Simulation summary

- TaSiC2 (P3m1), shear strain of +2.25% between the [11-20] and [1-100] directions: rSCAN electronic DOS in a window of about ±0.2 eV centered on the Fermi energy 0.453 states/eV per atom, average Fermi velocity 3.391 10⁵ m/s
- TaVSe5 (I4mm), at a pressure of 3 GPa: GGA-PBEsol electronic DOS in a window of about ±0.2 eV centered on the Fermi energy 0.621 states/eV per atom